Calculated properties

1. Ni3Ti-type TiPt3, at the r2SCAN equilibrium geometry: HSE06 + Boltzmann transport with a constant mean free path (remark: not checked against measurements) three-axis-averaged transverse orbital Δρ/ρ(0) at Bℓ = 100 T nm (ℓ the mean free path) 2.7 %, three-axis-averaged transverse orbital Δρ/ρ(0) at Bℓ = 1000 T nm (ℓ the mean free path) 110 %, relative resistivity change from orbital motion in a longitudinal magnetic field, averaged over three axes at Bℓ = 100 T nm 0.42 %, relative resistivity change from orbital motion in a longitudinal magnetic field, averaged over three axes at Bℓ = 1000 T nm 5.2 %
2. ruthenium monosilicide [Pm-3m, no. 221], Cl_i migration: r2SCAN+rVV10 + harmonic transition-state theory on rescaled r2SCAN geometries and vibrations (remark: not checked against measurements; the small cell strains the interstitial, raising its energy; the small cell strains the saddle, raising its energy; most of the impurity would be trapped at vacancies, so a measured diffusivity would be lower) log₁₀[D(100 °C)/(m² s⁻¹)] -17.2, log₁₀[D(400 °C)/(m² s⁻¹)] -12.5, log₁₀[D(800 °C)/(m² s⁻¹)] -10.3, effective activation energy of diffusivity, −k_B d(ln D)/d(1/T), at 400 °C 0.78 eV, log₁₀ of the diffusivity prefactor in m²/s at 400 °C -6.6
3. a-Ru54Ta36N10, melt-quenched, frozen ions: LDA + Kubo-Greenwood on PBEsol geometries (remark: the same calculation in r2SCAN missed its lab check on glasses; a learned potential made the glass) ρ(T → 0) 148 μΩ-cm
4. AlF* + H* → Al* + HF* on the Mo(110) surface: optB88-vdW//rev-vdW-DF2 (remark: the same calculation in rev-vdW-DF2 missed its lab check) activation energy relative to the separately adsorbed reactants 2.45 eV
5. C54 titanium disilicide, complex of a substitutional vanadium impurity at the Ti site and a Ti-site vacancy, ground-state configuration along the migration path: DFT-PBEsol (remark: a rival form or path lies close; not checked against measurements) relaxation volume ΔV_rel -8.1 Å³
6. OH⁻-induced splitting of the Si–N bond of the water-solvated silicon nitride cluster Si(NH2)2F-NHSiH3, no further explicit waters, etchant at 1 mol/L, associative path: ωB97M-V/C-PCM//B3LYP-D4 (remark: this method missed its lab check; with so few waters the separated reactants lie too high, so the etchant seems too reactive; ωB97M-V's Si-N barriers are far below those from measured etch rates) activation free energy at 25 °C (largest rise from the reactants or any earlier minimum) 72.1 kJ mol⁻¹, log10 of the Eyring rate constant per bond (s⁻¹) at 25 °C and 1 M etchant 0.2
7. polar orthorhombic (Pca21) ZrO2 with In on 12.5% of the cation sites and compensating vacancies on 3.12% of the O sites, stress-free, one quasi-random Zr28In4O62 cell: r2SCAN+rVV10 mean atomic charge of In from Bader analysis 2.00 e, mean atomic charge of Zr from Bader analysis 2.68 e, mean atomic charge of O from Bader analysis -1.34 e
8. zinc-blende BP [F-43m], Cu on B's site, with the pure elements as reservoirs: r2SCAN with HSE06 band edges + a polaron self-interaction correction (remark: not checked against measurements) formation energy (E_F = E_g/2) 3.42 eV, thermodynamically stable charge state at E_F = E_VBM + E_g/2 -1 e
9. reaction Rh(EtCp)(chd)(g) + 26 H2O(g) → Rh(s) + 13 CO2(g) + 69/2 H2(g), chd: 1,3-cyclohexadiene: ωB97M-V with measured sublimation enthalpies (remark: this method missed its lab check) ΔH_298K for the reaction 10.65 eV
10. SiO2(101) (α-cristobalite) with a surface hydroxyl density of 4.9 nm⁻² in the form of single silanols, etch step (*O)2(*S)SiF + HF(g) → (*O)(*S)SiF2 + *OH (HF breaking the Si-O back bond; S in place of one of the site's O neighbours), 1.63 nm² supercell: ωB97M-V//r2SCAN+rVV10 (remark: not checked against measurements) binding energy of the reactant on the surface before reaction (negative if bound) -0.64 eV, E(product) − E(separated reactants) 0.10 eV, reaction energy from the separated reactants to the product, at the best site found -0.28 eV
11. NiCl2 (10-14), reaction Ni(SMe2)* + SMe2(g) → Ni(SMe2)2* at a top Ni atom (originally bonded to 5 Cl), 1.44 nm² supercell: HSE06-D3(BJ)//r2SCAN+rVV10 (remark: not checked against measurements) energy of reaction for ligand uptake -0.56 eV
12. diamond cubic Si [Fd-3m], interstitial C next to interstitial F, charge 0, spin 1/2, about Cs symmetry, nucleus: Si with 4 Si at 2.34 to 2.36 Å, 3.32 Å from the atom with the most spin, mean of 2 alike: DD-PBE0 on HSE06 geometries (remark: sensitive to the k-mesh; the isotropic part lacks core polarization) isotropic hyperfine constant a(²⁹Si) -25.7 MHz, ²⁹Si dipolar hyperfine coupling T (A∥ = a_iso + 2T) -4.33 MHz